formula; theory; result
tetragonal YSi2(001) grown on hexagonal VB2(10-11); r2SCAN+rVV10; "work of separation 2.41 J/m²; shortest distance across 2.03 Å; contact potential -0.22 eV"
Y(0001) on TiB(101) (FeB structure); r2SCAN+rVV10; "work of separation 3.34 J/m²; work of adhesion (at most twice the metal's surface energy) 2.42 J/m²; contact angle 0 degrees; spacing 1.62 Å"